First-principles data

At the HSE06+D3(BJ) level, HfS3TeZr (space group #156) shows a density of states within about 0.2 eV of the Fermi level of 0.155 states/eV per atom.

According to r2SCAN meta-GGA, RuTa2Zr2 (space group #139) (remark: doubtful: it relaxed to a cell whose proportions differ from the given one's by over 8%) has a volume of 19.6 Å³/atom.

According to DFT (PBEsol), AsBaFeO6 (space group #149) (remark: not the ground state) has an elastic constant C33 of 146.4 GPa, an elastic constant C44 of 39.47 GPa, a largest spin moment on one atom of 2.182 μB, a Poisson's ratio (Hill average) of 0.312, a longitudinal speed of sound in a polycrystal of 5.891 km/s and a transverse speed of sound in a polycrystal of 3.077 km/s.

At the optB88-vdW level, RhRu (space group #51) shows a calculated band gap of 0.00 eV.

According to DFT (PBEsol), BC3Ti4 (space group #8) (remark: doubtful: the cell and its end members may not have kept one structure) has an energy of mixing from TiB and TiC in the Cmcm structure of 283.7 meV/atom.

At the r2SCAN meta-GGA level, Pd3Cu2Ag (space group P-3m1) shows a density of 10.76 g/cm³, a mean distance to the nearest neighbour of 2.599 Å, a lattice constant a of 4.308 Å, a lattice constant c of 5.325 Å, a mean distance from Cu to its 8 nearest neighbours of 2.630 Å and a mean distance from Ag to its 8 nearest neighbours of 2.691 Å.

According to r2SCAN meta-GGA, Fr2CdTe2 (space group Ibam) (on the lattice of Fr2ZnTe2) has a mean distance to the nearest neighbour of 3.250 Å and a mean distance from the Cd site to its 4 nearest neighbours of 2.857 Å.

According to HSE06 hybrid DFT, Ni4SbZn (space group #12) has an energy of formation of -0.12 eV/atom.

According to MACE-MPA-0 (machine-learned potential), GaLaSiY (space group #38) has a bulk modulus of 62 GPa.

At the r2SCAN meta-GGA level, B2PbS3Se (space group #5) shows a volume of 20.1 Å³/atom.

According to r2SCAN+D3(BJ), chalcopyrite CuBSe2 (space group I-42d) (+1% biaxial strain in the (001) plane) has a lowest optical phonon at the zone centre (negative if imaginary) of 75.89 cm⁻¹, a mean electronic relative permittivity of 8.795 and a long-wavelength refractive index (mean over directions) of 2.966.

At the HSE06 hybrid DFT level, Ti4C2GeCd (space group P-6m2) (remark: doubtful: it includes the strain energy of another functional's geometry) shows an energy of formation of -0.80 eV/atom.